Formula  System  Functional  Remark  Result
SiH2I adsorbed on Si-terminated CoSi2(111) precovered with 3.6 CO per nm²  1.12 nm² cell  rev-vdW-DF2  this method missed its lab check on clean surfaces  ΔEf (vs. SiH4(g), HI(g), H2(g)) -1.47 eV; change in E_ads with respect to the pristine surface (positive = less strongly bound) 0.33 eV
gas-phase protolysis Ru(CH2CHCH2)2(cod) + HI → Ru(CH2CHCH2)(cod)I + CH3CHCH2  cod: 1,5-cyclooctadiene  ωB97M-V//ωB97X-D3(BJ)  this method missed its lab check on transition metals' reaction enthalpies  ΔHr(T = 298 K) -32.4 kJ mol⁻¹; reaction Gibbs free energy (T = 100 °C, p = 1 bar) -56.5 kJ mol⁻¹; reaction Gibbs free energy (T = 200 °C, p = 1 bar) -62.1 kJ mol⁻¹; reaction Gibbs free energy (T = 300 °C, p = 1 bar) -67.5 kJ mol⁻¹; reaction Gibbs free energy (T = 400 °C, p = 1 bar) -72.5 kJ mol⁻¹